DFT results

WC in P-6m2, unsupported (10-10) film with a thickness of 3.03 nm, made, 24 atomic layers, unlike faces with the top one C-terminated, in a competing spin state with moments of up to 0.2 μB that sum to 0.26 μB by r2SCAN (remark: magnetic here, unlike the bulk, perhaps spuriously; functionals differ widely on its moments) → total energy per 24-atom cell referenced to the spin configuration whose moments reach 0.2 μB and add up to 0.11 μB 0.00 eV